## tin monoarsenide, (100) slab, ca. 8 Å thick, outermost tin exchanged for lead
PBEsol results
WF: 4.19 eV

## RaPo in Fm-3m, (110) surface, 12.9 Å film
HSE12 results
ionization energy: 4.19 eV

## Fe9Hf2Sc in R-3m, neutral Hf_Fe center (site 2 of 3), calculated in a cell of 36 atoms
r2SCAN+rVV10 results
average DOS within approximately ±0.4 eV of the Fermi level: 0.540 states/eV per atom
spin polarisation of the electronic states near the Fermi level: -19.55 %
net magnetic moment of the simulation cell (spin only): 50.02 Bohr magnetons
highest spin magnetic moment among all atomic sites: 2.630 Bohr magnetons

## W3MoS3Te5 in P1, neutral Te vacancy (site 3 of 5), 24-atom cell, from the pure elements
rev-vdW-DF2 results
remark: doubtful: it includes the strain energy of another functional's geometry
defect formation enthalpy ΔHf: 2.10 eV

## ordered In0.2Al0.8P0.8As0.2 in Imm2, (1 0 0) facet, 7.9-Å-thick slab
PBEsol results
ionization energy: 5.46 eV

## CrIr2Rh in Ama2
LDA results
computed band gap: 0.00 eV

## palladium ditelluride in P-3m1, Ca_Pd center, 1 out of 9
PBEsol results
substitution energy: 0.36 eV

## K2O4PTl in Imm2, (1 0 0) facet, 8.5-Å-thick slab
r2SCAN+D4 results
specific surface energy: 0.58 J m⁻²

## HgNa2Se4Sn in I-4
r2SCAN+D3(BJ) results
me*: 0.24 m₀

## ordered Hg0.75Zn0.25S0.5Se0.5 in Pmm2, neutral Va_Zn center, 32-atom cell, chemical potentials of the pure elements
PBEsol results
defect formation enthalpy ΔHf: 2.79 eV

## Zr2Rh2In in P4/mbm, neutral In-on-Rh antisite, 30-atom cell, from the pure elements
PBEsol results
remark: doubtful
defect formation enthalpy ΔHf: 1.26 eV

## Ag2RhSr5 in P-1, Au_Rh center, 1 out of 4
r2SCAN+SOC results
average DOS within approximately ±0.4 eV of the Fermi level: 0.608 states/eV per atom

## Fe2PrSi2 in I4/mmm, (1 0 1) facet, 3.6-Å-thick slab
r2SCAN results
WF: 4.79 eV

## Ca2Ge2Mn in C2/m, neutral Va_Ca center (5-fold site), calculated in a cell of 30 atoms
PBEsol results
average DOS within approximately ±0.4 eV of the Fermi level: 0.502 states/eV per atom
net magnetic moment of the simulation cell (spin only): 0.068 Bohr magnetons
highest spin magnetic moment among all atomic sites: 3.225 Bohr magnetons

## CoGaPtTi in I-4m2, (1 0 0) facet, 5.8-Å-thick slab
SCAN+rVV10 results
WF: 4.49 eV

## NPtV3 in C2/m, (1 0 0) facet, 13.2-Å-thick slab
PET-OMAD-S (machine-learned potential) results
specific surface energy: 2.55 J m⁻²